Compound & Space group & Case & Method & Remark & Result \\
\hline
InAlPAs & Pmm2 & +0.75% biaxial strain in the (001) plane & MACE-MPA-0 (machine-learned potential) & - & strain energy per atom 0.696 meV per atom; average in-plane stress (σxx + σyy)/2 (tensile > 0) 0.600 GPa \\
tetragonal magnesium oxide & P42/mnm & uniaxially strained by +2% along [001], zero transverse strain & rigid-ion Morse (force field) & - & strain energy per atom 2.901 meV per atom; uniaxial tensile stress (negative in compression) 3.649 GPa \\
TaNb3O8 & Cmmm & +2% biaxial strain in the (001) plane & DFT (PBEsol) & doubtful & strain energy per atom 11.59 meV per atom \\
trigonal VHfTaC3 & P-3m1 & uniaxially strained by +1.6% along [0001], zero transverse strain & PET-OMat-S (machine-learned potential) & - & strain energy per atom 3.990 meV per atom; uniaxial tensile stress (negative in compression) 7.319 GPa \\